Simulation summary

- interstitial F at the Σ7 (321)[-111] symmetric tilt grain boundary in CsCl-type RuAl, 1.0 solute atoms per nm²: r2SCAN meta-GGA shortest fluorine-aluminum distance 1.90 Å, shortest fluorine-ruthenium distance 2.20 Å, net Bader charge of the F solute atom -0.95 e, change in grain boundary normal expansion with respect to the clean boundary 0.09 Å
- rhodium aluminide in Pm-3m, #221, fluorine trapped by the rhodium vacancy, F next to 2 Al: r2SCAN meta-GGA shortest fluorine-aluminum distance 1.96 Å, distance from F to the nearest ideal Rh lattice site (vacant) 0.69 Å
- D023 Al3Zr(114) / 7.7 F atoms per nm² / D023 Al3Zr(114) junction, listed from the bottom up, close-packed rows parallel, the two leads aligned: r2SCAN meta-GGA (remark: an idealized interface) shortest fluorine-aluminum distance 1.72 Å, shortest fluorine-zirconium distance 2.11 Å